| Formula | Space group | Theory | Result |
|---|---|---|---|
| AgHgAsS₃ | No. 9 | r²SCAN | EFG tensor eigenvalue Vzz for Ag 11.9 ×10²¹ V/m²; EFG asymmetry parameter η at the Ag site 0.77; EFG tensor eigenvalue Vzz for As -17.2 ×10²¹ V/m²; EFG asymmetry parameter η at the As site 0.22; size of the As NMR quadrupolar coupling CQ 129 MHz; max. NQR freq. (As) 65.1 MHz |
| cobaltaustinite (CaCo(AsO₄)(OH)) | - | r²SCAN+U | EFG tensor eigenvalue Vzz for Ca -3.30 ×10²¹ V/m²; EFG asymmetry parameter η at the Ca site 0.25; size of the Ca NMR quadrupolar coupling CQ 3.26 MHz; max. NQR freq. (Ca) 0.693 MHz; EFG tensor eigenvalue Vzz for Co 9.78 ×10²¹ V/m²; EFG asymmetry parameter η at the Co site 0.49 |
| Ba2CeFeO6 | Fm-3m | r²SCAN+U | EFG tensor eigenvalue Vzz for Ba 0.00 ×10²¹ V/m²; EFG tensor eigenvalue Vzz for Ce 0.00 ×10²¹ V/m²; EFG tensor eigenvalue Vzz for Fe 0.00 ×10²¹ V/m²; EFG tensor eigenvalue Vzz for O 6.00 ×10²¹ V/m²; EFG asymmetry parameter η at the O site 0.00; size of the O NMR quadrupolar coupling CQ 3.71 MHz |
| Sr₂InIrO₆ | No. 14 | r²SCAN | EFG tensor eigenvalue Vzz for Sr -5.21 ×10²¹ V/m²; EFG asymmetry parameter η at the Sr site 0.26; size of the Sr NMR quadrupolar coupling CQ 38.4 MHz; max. NQR freq. (Sr) 6.37 MHz; EFG tensor eigenvalue Vzz for In 6.23 ×10²¹ V/m²; EFG asymmetry parameter η at the In site 0.25 |
| Ba₂CoTaO₆ | No. 71 | r²SCAN+U | EFG tensor eigenvalue Vzz for Ba -1.27 ×10²¹ V/m²; EFG asymmetry parameter η at the Ba site 0.08; size of the Ba NMR quadrupolar coupling CQ 7.27 MHz; max. NQR freq. (Ba) 3.64 MHz; EFG tensor eigenvalue Vzz for Co 19.6 ×10²¹ V/m²; EFG asymmetry parameter η at the Co site 0.24 |
| W₄Ir₅Ga | No. 123 | r²SCAN | EFG tensor eigenvalue Vzz for Ga -2.81 ×10²¹ V/m²; EFG asymmetry parameter η at the Ga site 0.00; size of the Ga NMR quadrupolar coupling CQ 11.6 MHz; max. NQR freq. (Ga) 5.82 MHz |
| C₁₆H₂₀CuMo₆N₆O₂₂ | No. 2 | r²SCAN+rVV10 | EFG tensor eigenvalue Vzz for Cu -19.1 ×10²¹ V/m²; EFG asymmetry parameter η at the Cu site 0.70; size of the Cu NMR quadrupolar coupling CQ 102 MHz; max. NQR freq. (Cu) 54.8 MHz |
| ZrCrSi | P4/nmm | r²SCAN | EFG tensor eigenvalue Vzz for Zr -1.41 ×10²¹ V/m²; EFG asymmetry parameter η at the Zr site 0.00; size of the Zr NMR quadrupolar coupling CQ 6.02 MHz; max. NQR freq. (Zr) 1.80 MHz; EFG tensor eigenvalue Vzz for Cr 0.47 ×10²¹ V/m²; EFG asymmetry parameter η at the Cr site 0.00 |